Within PBEsol, Ag2InAsTe4 [No. 82] is found to have an electron band mass of 0.24 m_0.